Co2Cu5 in C2/m | HSE06 hybrid DFT (remark: doubtful: it includes the strain energy of another functional's geometry) | formation energy: 0.07 eV/atom
Ni3Cu3Sn2 in Pmmm, neutral Ni vacancy (next to 6 Cu, 2 Ni and 4 Sn), 32-atom cell | r2SCAN meta-GGA | mean outward shift of the defect site's first shell of neighbours: 0.006 Å | largest shift of a host atom: 0.121 Å
Cu2SiSe4 in I-42m, (1 0 1) surface plane, 14.2 Å film | WC (remark: doubtful: it includes the strain energy of another functional's geometry) | surface energy: 0.37 J/m2
La2Pd2Au3 in C2/m, neutral vacant palladium site (Va_Pd), 28-atom cell | r2SCAN+D3(BJ) | density of states within about 0.4 eV of the Fermi level: 0.479 states/eV per atom
ordered In0.6Ga0.4Te in I4/mmm, (1 1 0) surface plane, 9.1 Å film | DFT-LDA | work function: 4.98 eV
nickel monosilicide (NiSi) in C2/m | OFR2 | density of states within about 0.2 eV of the Fermi level: 0.306 states/eV per atom | mean Fermi velocity: 6.584 10⁵ m/s
TiIr2In in P4/mmm | HSE03 | density of states within about 0.4 eV of the Fermi level: 0.300 states/eV per atom
BeZn4S5 in I-4m2, In substituting for Zn (site 2 of 2), 1 in 20 | HSE06 hybrid DFT (remark: doubtful: it includes the strain energy of another functional's geometry) | substitution energy: 2.39 eV